compound; symmetry; method; remark; result
Al₂SnSe; No. 122; r²SCAN+D3(BJ); -; max. Γ phonon freq. (computed cell) 351.7 cm^-1
ordered Mg₀.₅Zn₀.₅La; No. 123; PBEsol; without LO-TO splitting; highest phonon wavenumber at q = 0 (without LO–TO splitting) 194 cm^-1